[r2SCAN meta-GGA] ErZnAsSe (space group P4/nmm), neutral vacancy on the selenium sublattice (VSe) (remark: 4f moments left out): total magnetic moment change ΔM upon vacancy formation = 0.00 Bohr magnetons
[r2SCANh] Y3InO6 (space group R-3), neutral vacancy on the oxygen sublattice (VO): total magnetic moment change ΔM upon vacancy formation = 0.00 Bohr magnetons
[r2SCAN meta-GGA] Cu2MgGeTe4 (space group I-42m), neutral vacancy on the copper sublattice (VCu): total magnetic moment change ΔM upon vacancy formation = 0.00 Bohr magnetons
[r2SCAN+U] NiTeO4 (space group P21/c), neutral vacancy on the nickel sublattice (VNi): total magnetic moment change ΔM upon vacancy formation = 0.00 Bohr magnetons
[r2SCAN+rVV10] ScIn3S6 (space group R3), neutral vacancy on the scandium sublattice (VSc): total magnetic moment change ΔM upon vacancy formation = 1 Bohr magnetons
[r2SCAN meta-GGA] Sr3WN4 (space group Pmn21), neutral vacancy on the nitrogen sublattice (VN): total magnetic moment change ΔM upon vacancy formation = 1 Bohr magnetons
[r2SCAN meta-GGA] TiVN (space group P4/nmm), neutral vacancy on the nitrogen sublattice (v_N): total magnetic moment change ΔM upon vacancy formation = 0.00 Bohr magnetons
[r2SCAN meta-GGA] Chevrel-phase YMo6Se8, neutral vacancy on the selenium sublattice (VSe): total magnetic moment change ΔM upon vacancy formation = 0.83 Bohr magnetons
[r2SCAN meta-GGA] Ti4ON3 (space group Pm-3m), neutral vacancy on the titanium sublattice (VTi): total magnetic moment change ΔM upon vacancy formation = 0.00 Bohr magnetons
[r2SCAN meta-GGA] Mg3Nb6O11 (space group P-3m1), neutral vacancy on the niobium sublattice (VNb): total magnetic moment change ΔM upon vacancy formation = 1 Bohr magnetons
[r2SCAN meta-GGA] CaTi(BO3)2 (space group R-3), neutral vacancy on the titanium sublattice (VTi): total magnetic moment change ΔM upon vacancy formation = 0.00 Bohr magnetons
[r2SCAN+D4] Bi3SbS6 (space group P21/m), neutral S vacancy: total magnetic moment change ΔM upon vacancy formation = 0.00 Bohr magnetons
[r2SCAN meta-GGA] Mg2V2O7 (space group P-1), neutral O vacancy: total magnetic moment change ΔM upon vacancy formation = 2 Bohr magnetons
[r2SCAN+U] AgFe(SeO3)2 (space group Pna21), neutral vacancy on the iron sublattice (VFe): total magnetic moment change ΔM upon vacancy formation = 4 Bohr magnetons
[r2SCAN meta-GGA] Hf4BN2 (space group C2/m), neutral vacancy on the nitrogen sublattice (VN): total magnetic moment change ΔM upon vacancy formation = 0.00 Bohr magnetons
[r2SCAN+rVV10] Zn2GeTe4 (space group I-4), neutral Ge vacancy: total magnetic moment change ΔM upon vacancy formation = 0.00 Bohr magnetons
[r2SCAN+rVV10] Te3SeO8 (space group P-1), neutral vacancy on the oxygen sublattice (VO): total magnetic moment change ΔM upon vacancy formation = 0.00 Bohr magnetons
[r2SCAN meta-GGA] Sc4In3Al (space group Im-3m), neutral vacancy on the indium sublattice (VIn): total magnetic moment change ΔM upon vacancy formation = 0.00 Bohr magnetons
[r2SCAN meta-GGA] CaZn2P2 (space group P-3m1), neutral vacancy on the zinc sublattice (VZn): total magnetic moment change ΔM upon vacancy formation = 0.00 Bohr magnetons
[r2SCAN meta-GGA] La2Zn2O5 (space group Pnma), neutral O vacancy: total magnetic moment change ΔM upon vacancy formation = 0.00 Bohr magnetons
[r2SCAN meta-GGA] Fe3Ni (space group Cmmm), neutral vacancy on the nickel sublattice (VNi): total magnetic moment change ΔM upon vacancy formation = -0.15 Bohr magnetons
[r2SCAN meta-GGA] Sc4AuS2 (space group Cmcm), neutral vacancy on the sulfur sublattice (VS): total magnetic moment change ΔM upon vacancy formation = 0.00 Bohr magnetons
[r2SCAN meta-GGA] Ca2SnSe4 (space group Pnma), neutral vacancy on the selenium sublattice (VSe): total magnetic moment change ΔM upon vacancy formation = 0.00 Bohr magnetons
[r2SCAN meta-GGA] MgNiSnO4 (space group Imma), neutral vacancy on the oxygen sublattice (VO): total magnetic moment change ΔM upon vacancy formation = 0.00 Bohr magnetons
[r2SCAN meta-GGA] GaV3N2 (space group P63/mmc), neutral vacancy on the nitrogen sublattice (v_N): total magnetic moment change ΔM upon vacancy formation = 0.00 Bohr magnetons
[HSE06+D3] Ag2BeSiS4 (space group I-4), neutral vacancy on the sulfur sublattice (VS): total magnetic moment change ΔM upon vacancy formation = 0.00 Bohr magnetons
[r2SCAN meta-GGA] Ti2Mn4Al3 (space group P-3m1), neutral Ti vacancy: total magnetic moment change ΔM upon vacancy formation = 3.73 Bohr magnetons
[HSE06 hybrid DFT] cubic zirconium tungstate (space group P213), neutral vacancy on the oxygen sublattice (VO): total magnetic moment change ΔM upon vacancy formation = 0.00 Bohr magnetons
[r2SCAN meta-GGA] Zr3GaN (space group Cmcm), neutral vacancy on the nitrogen sublattice (VN): total magnetic moment change ΔM upon vacancy formation = 0.00 Bohr magnetons
[HSE06 hybrid DFT] CsLaCdS3 (space group Cmcm), neutral S vacancy: total magnetic moment change ΔM upon vacancy formation = 0.00 Bohr magnetons
[r2SCAN meta-GGA] Fe3Co6NiGa2 (space group P-3m1), neutral vacancy on the cobalt sublattice (VCo): total magnetic moment change ΔM upon vacancy formation = -1.29 Bohr magnetons
[r2SCAN+U] kosmochlor (NaCrSi2O6), neutral vacancy on the chromium sublattice (VCr): total magnetic moment change ΔM upon vacancy formation = -6 Bohr magnetons